DFT results

According to HSE06, strontium cerate (SrCeO3) [Pnma] has a net magnetic moment μ of 0.00 Bohr magnetons per atom.